DFT results

According to TASK, C4H10Se (space group P1) (+0.5% biaxial strain in the (010) plane) (remark: doubtful) has an electron effective mass m* of 1.47 mₑ. At the MS1 level, BaMgSn2O6 (space group R3) shows an electron effective mass m* of 0.30 mₑ. According to PBEsol+D3(BJ)+U, BaZnGe2O6 (space group R-3) has an electron effective mass m* of 0.38 mₑ. According to PBEsol+D3(BJ), Ag2CdSiS2Se2 (space group C2) has an electron effective mass m* of 0.12 mₑ.